{"compound": "Sb2Te3", "space_group": "Pnma, No. 62", "system": "freestanding sheet, 2L", "method": "HSEsol", "electron affinity χ [eV]": 4.09}
{"compound": "orthorhombic NiGe(010) surface", "system": "6.9 Å thick film", "method": "PBEsol", "surface energy [J/m2]": 1.72}
{"compound": "InTeI", "space_group": "P21/c, No. 14", "system": "freestanding sheet, 2L", "method": "r2SCAN+D3(BJ)", "cleavage energy [J/m2]": 0.22}
{"compound": "Al2O3", "space_group": "Pbcn", "system": "neutral Li interstitial, 40-atom cell, O-rich", "method": "r²SCAN", "remark": "doubtful: it includes the strain energy of another functional's geometry", "ΔE_f [eV]": 5.92}
{"compound": "LaSbTe", "space_group": "P4/nmm, No. 129", "system": "neutral V_La, 24 atoms per supercell, pure elements as reference", "method": "LDA", "remark": "doubtful: it includes the strain energy of another functional's geometry", "ΔE_f [eV]": 6.30}
{"compound": "Ca2PbTiO6", "space_group": "I4/m, No. 87", "method": "RPBE", "calculated bandgap energy [eV]": 1.71}
{"compound": "TaWSi4(010) surface", "space_group": "Cmmm, No. 65", "system": "4.0 Å thick film", "method": "PBEsol", "surface energy [J/m2]": 2.51}
{"compound": "NbWCN", "space_group": "Pmm2, No. 25", "method": "revPBE", "density of states within about 0.4 eV of the Fermi energy [states/eV per atom]": 0.124}
{"compound": "RhIr3O8", "space_group": "Cmmm, No. 65", "system": "N_O (site 2 of 3), substituted fraction x = 1/16", "method": "PBE", "density of states within about 0.4 eV of the Fermi energy [states/eV per atom]": 0.454}
{"compound": "Na3PSe4(100) surface", "space_group": "P-421c, No. 114", "system": "11.1 Å thick film", "method": "PBEsol", "ionization potential [eV]": 5.42}
{"compound": "PdNi2", "space_group": "P-3m1, No. 164", "system": "neutral V_Pd, calculated in a cell of 27 atoms", "method": "PBE", "density of states within about 0.4 eV of the Fermi energy [states/eV per atom]": 1.528, "spin polarisation in the vicinity of the Fermi level [%]": -65.70, "M_tot per cell [μB]": 15.4, "largest local spin magnetic moment μ_spin [μB]": 0.806}
{"compound": "BaCdO2", "space_group": "P4/mmm, No. 123", "method": "PBE", "remark": "doubtful", "density of states within about 0.4 eV of the Fermi energy [states/eV per atom]": 0.124}